Computed values

1. ZnO (zinc oxide), pair made of fluorine at the oxygen position and nitrogen at the oxygen position (F(O)–N(O)), defect charge +1, Cs point symmetry: PBEsol at r2SCAN's lattice mean N–Zn distance (defect N to 2 Zn neighbours) 1.898 Å, mean F–Zn distance (defect F to 3 Zn neighbours) 2.147 Å